[DFT-r2SCAN] CaSr3O4 [Pm-3m, cubic], substitutional N on the O site (NO) (next to 6 Sr), 1 in 16: energy of substitution = 6.0 eV
[DFT-PBEsol] VHfGe(001) surface [P4/nmm, tetragonal], 14.4 Å film: surface energy per unit area = 2.5 J/m^2
[r2SCAN+rVV10] W3Mo2Ni [Amm2]: atomic volume = 15 Å³/atom
[DFT-PBEsol] Ti5Hf3N8 [R-3m, rhombohedral]: electronic DOS in a window of about ±0.4 eV centered on the Fermi energy = 0.374 states/eV per atom
[DFT-HSE06] Mn2Ge [P63/mmc, hexagonal]: calculated E_g = 0.0 eV
[DFT-HSE06] Cu2CeSi2, film with its surfaces parallel to the (100) planes, about 8 Å thick, with Y for the outermost Ce: vacuum work function = 4.3 eV
[SG4] Nb3Ta10 [P-1, triclinic]: electronic DOS in a window of about ±0.4 eV centered on the Fermi energy = 1.344 states/eV per atom
[r2SCAN+SOC] Au2AgZn4 [R-3m], (0001) surface, 20.7 Å film: electronic DOS in a window of about ±0.2 eV centered on the Fermi energy = 0.267 states/eV per atom
[DFT (LDA)] ZrSc3(0001) surface [P63/mmc, hexagonal], 10.1 Å film: electronic DOS in a window of about ±0.2 eV centered on the Fermi energy = 2.084 states/eV per atom
[DFT-r2SCAN] La3Ru [Pnma], Au substituting for Ru, 1 in 8: lattice parameter along the a axis = 7.340 Å, b lattice parameter = 10.06 Å, unit-cell edge length c = 6.802 Å, average distance from the dopant site to its 6 nearest neighbors = 3.117 Å, change in cell volume per atom = 0.739 %
[DFT (LDA)] GaTi3C [R-3m, rhombohedral], substitutional Pb on the Ga site (PbGa), 1 in 7: electronic DOS in a window of about ±0.4 eV centered on the Fermi energy = 0.726 states/eV per atom
[BEEF-vdW] In3Ag8 [C2/m, monoclinic] (remark: doubtful: it includes the strain energy of another functional's geometry): formation enthalpy = 0.0 eV per atom
[rVV10] Sn2Ge2S3Se5 [P3m1], Al substituting for Sn (next to 6 Se), 1 in 6 (remark: doubtful: it relaxed to a cell whose proportions differ from the given one's by over 8%): calculated occupied-unoccupied gap = 0.000 eV
[DFT-r2SCAN] 4H-SiC, substitutional Ti on the Si site (TiSi) (site 1 of 2), 2.78% Ti: calculated largest spacing between adjacent energy levels near the Fermi level = 2.498 eV, calculated occupied-unoccupied gap = 2.498 eV [expt.: undoped SiC (4H, P63mc): band gap 3.26 eV (300 K)]
[HSE06+D3(BJ)] AuPSe4 [P-1, triclinic]: calculated largest spacing between adjacent energy levels near the Fermi level = 1.519 eV, calculated occupied-unoccupied gap = 1.519 eV
[MACE-MPA-0 (machine-learned potential)] BiCoZr3(100) surface [P21/m, monoclinic], 13.5 Å film: surface energy per unit area = 0.9 J/m^2